Simulation summary

MGGAC run on 1T-HfS₂ (#164), substitutional erbium impurity at the hafnium site, 1 in 9 (remark: doubtful) finished: net spin magnetisation per cell = 2.97 μB, largest local spin magnetic moment μ_spin = 2.967 μB
PBEsol+U run on LaFe₃B₄O₁₂ (#155), neutral vacancy on the iron sublattice, 40-atom cell (remark: not the ground state) finished: net spin magnetisation per cell = 22 μB, largest local spin magnetic moment μ_spin = 4.285 μB
optB88-vdW run on Bi₄V₂O₁₁ (#2), neutral vacancy on the oxygen sublattice (site 5 of 6), 34-atom cell finished: net spin magnetisation per cell = 2 μB, largest local spin magnetic moment μ_spin = 1.613 μB
DFT (r2SCAN) run on Hf₂Co₁₂Si₇ (#174), neutral vacancy on the cobalt sublattice (11-fold site), 42-atom cell (remark: doubtful: the moment doesn't fit the electron count, so bands are partly filled on this k-mesh) finished: net spin magnetisation per cell = 9.956 μB, largest local spin magnetic moment μ_spin = 1.356 μB
DFT (PBEsol) run on Ba2BiTaO6 (R-3), Y substituting for Ta, 1 in 4 (remark: doubtful) finished: net spin magnetisation per cell = 0.174 μB, largest local spin magnetic moment μ_spin = 0.016 μB
SOGGA11 run on Ga₇P₆Sb (#160), neutral vacancy on the gallium sublattice (site 6 of 7), 42-atom cell (remark: doubtful) finished: net spin magnetisation per cell = 0.460 μB, largest local spin magnetic moment μ_spin = 0.043 μB
DFT (PBEsol) run on NbGaF₆ (#148), neutral vacancy on the gallium sublattice, 32-atom cell (remark: doubtful) finished: net spin magnetisation per cell = 1 μB, largest local spin magnetic moment μ_spin = 0.161 μB
DFT (PBEsol) run on alpha-PbO2-type GeO2 (Pbcn), Bi substituting for Ge, 1 in 8 (remark: doubtful) finished: net spin magnetisation per cell = 0.255 μB, largest local spin magnetic moment μ_spin = 0.044 μB
DFT (r2SCAN) run on TlCr₅Se₈ (#2), substitutional vanadium impurity at the chromium site (site 1 of 3), 1 in 10 finished: net spin magnetisation per cell = 29 μB, largest local spin magnetic moment μ_spin = 3.079 μB
DFT (PBEsol) run on Rb₂CaNiF₆ (#225), substitutional copper impurity at the nickel site, 1 in 4 finished: net spin magnetisation per cell = 7 μB, largest local spin magnetic moment μ_spin = 1.692 μB
DFT (r2SCAN) run on 15R-SiC (#160), substitutional lithium impurity at the silicon site (site 3 of 5), 1 in 35 finished: net spin magnetisation per cell = 3 μB, largest local spin magnetic moment μ_spin = 0.371 μB
SCAN+rVV10 run on Hg₇STe₆ (#119), substitutional vanadium impurity at the mercury site (site 4 of 4), 1 in 14 (remark: doubtful: the moment doesn't fit the electron count, so bands are partly filled on this k-mesh) finished: net spin magnetisation per cell = 2.778 μB, largest local spin magnetic moment μ_spin = 2.435 μB
DFT (r2SCAN) run on FeAlO₄ (#109), neutral vacancy on the aluminum sublattice, 36-atom cell (remark: not the ground state; doubtful: the moment doesn't fit the electron count, so bands are partly filled on this k-mesh) finished: net spin magnetisation per cell = 19.67 μB, largest local spin magnetic moment μ_spin = 2.219 μB
optB88-vdW run on Ba₂ScAsO₆ (#225), substitutional tin impurity at the arsenic site, 1 in 4 (remark: doubtful) finished: net spin magnetisation per cell = 0.005 μB, largest local spin magnetic moment μ_spin = 0.000 μB
DFT (r2SCAN) run on Na₃VF₆ (#14), substitutional magnesium impurity at the vanadium site, 1 in 4 finished: net spin magnetisation per cell = 5 μB, largest local spin magnetic moment μ_spin = 1.435 μB
r²SCAN+D3(BJ) run on Sr₂AgAuO₄ (#12), neutral fluorine in an interstitial position, 24-atom cell (remark: doubtful: the moment doesn't fit the electron count, so bands are partly filled on this k-mesh) finished: net spin magnetisation per cell = 0.630 μB, largest local spin magnetic moment μ_spin = 0.084 μB